Computed values

Q: What does DFT-r2SCAN give for Fe3CoPd3 (space group I4mm)?
A: The calculated energy band gap is 0.00 eV.

Task: estimate the MACE-MPA-0 (machine-learned potential) result for sodium bismuth sulfide (space group R-3m).
Answer: formation enthalpy -0.77 eV/atom

Q: What does vdW-DF-cx give for Ge2BiSbSe5 (space group R3m)?
A: The formation enthalpy is -0.30 eV/atom.

Task: estimate the DFT-PBE result for scandium monogermanide (space group Cmcm).
Answer: DOS within ~0.2 eV of E_F 0.516 states/eV per atom and Fermi velocity averaged over the Fermi surface 4.410 10⁵ m/s

Q: What does GFN1-xTB (tight binding) give for an isolated sheet of W3S5Se (uniaxially strained by +2.25% along a shortest lattice vector, transverse dimensions unchanged)?
A: The m_e* is 0.39 m0.

Task: estimate the MACE-MPA-0 (machine-learned potential) result for IrCo2Si6 (space group P-3m1).
Answer: volume per atom 13.8 Å^3/atom

Task: estimate the SevenNet-l3i5+D3(BJ) (machine-learned potential) result for tin ditelluride (space group I-42d).
Answer: volume per atom 35.4 Å^3/atom

Q: What does DFT-r2SCAN give for Si3C (space group R3m) (remark: without LO-TO splitting)?
A: The highest-frequency Γ mode without LO–TO splitting is 727 cm-1.

Task: estimate the DFT-r2SCAN result for Ba2SrTi3O9 (space group Cmmm) (biaxial ε_∥ = +2%, (001) plane).
Answer: m_e* 0.66 m0

Task: estimate the DFT-PBE result for ordered HgSe0.5Te0.5 (space group P-4m2) (in the Cd2SeTe lattice).
Answer: min. optical phonon freq. at Γ (imag. as negative) 11.71 cm-1

Q: What does DFT-PBEsol give for Ag2YTe2F (space group Cmmm)?
A: The cell length a is 7.830 Å, the lattice parameter b is 9.102 Å, the unit-cell parameter c is 4.221 Å, the mass density is 6.390 g cm⁻³ and the average nearest-neighbor distance ⟨d_NN⟩ is 2.688 Å.

Q: What does RPBE give for B2 CoAl (space group Pm-3m)?
A: The DOS within ~0.2 eV of E_F is 0.444 states/eV per atom and the Fermi velocity averaged over the Fermi surface is 3.014 10⁵ m/s.